First-principles data

- the gas-phase dissociative ionization e⁻ + Hf(NMe2)(OMe) → Hf(NMe2)⁺ + OCH3 + 2 e⁻: r²SCAN-D4//ωB97X-D3(BJ) (remark: not checked against measurements) minimum energy thermochemically required for the reaction at 0 K 10.73 eV
- dipolar dissociation (DD) channel e⁻ + MoOBr → Br⁻ + [MoO]⁺ + e⁻ (gas phase): CCSD(T)//ωB97X-D3(BJ) (remark: not checked against measurements; some of this molecule's thresholds have a large triples correction; a ground state's spin is unsure) minimum energy thermochemically required for the reaction at 0 K 8.28 eV
- gas-phase dissociative ionization e⁻ + SiHMe(OEt)2 → SiH(OEt)2⁺ + CH3 + 2 e⁻: B2GP-PLYP-D3(BJ)//ωB97X-D3(BJ) (remark: not checked against measurements) minimum energy thermochemically required for the reaction at 0 K 10.03 eV
- dipolar dissociation (DD) channel e⁻ + Ga(O)H → H⁻ + [GaO]⁺ + e⁻ (gas phase): CCSD(T)//ωB97X-D3(BJ) (remark: not checked against measurements) minimum energy thermochemically required for the reaction at 0 K 12.40 eV
- the gas-phase dissociative electron attachment e⁻ + Te(SMe)2 → Te(SMe)⁻ + SMe: ωB97M-V//ωB97X-D3(BJ) (remark: not checked against measurements) minimum energy thermochemically required for the reaction at 0 K 0.17 eV
- I⁺ fragment ion production via e⁻ + SiI3 → SiI2 + I⁺ + 2e⁻ in the gas phase: CCSD(T)//ωB97X-D3(BJ) (remark: not checked against measurements) minimum energy thermochemically required for the reaction at 0 K 11.72 eV
- the gas-phase ion-pair formation e⁻ + RhF6 → RhF5⁺ + F⁻ + e⁻: r²SCAN-D4//ωB97X-D3(BJ) (remark: not checked against measurements) minimum energy thermochemically required for the reaction at 0 K 11.45 eV
- H⁺ fragment ion production via e⁻ + HNiPr2 → NiPr2 + H⁺ + 2e⁻ in the gas phase, parent molecule: diisopropylamine: r²SCAN-D4//ωB97X-D3(BJ) minimum energy thermochemically required for the reaction at 0 K 17.33 eV